DFT results

r2SCAN gives In1 Sc1 Y2 (#44) a n(In 5p) per atom summed over filled states of 2.5 and an In 5p-band center vs. EF (occupied states) of -1.93 eV.

r2SCAN gives Sr2Pd4Ge3Sb (P-4m2) a n(Sb 5s) per atom summed over filled states of 1.6, a Sb 5s-band center vs. EF (occupied states) of -9.75 eV, a n(Sb 5p) per atom summed over filled states of 3.6 and a Sb 5p-band center vs. EF (occupied states) of -3.46 eV.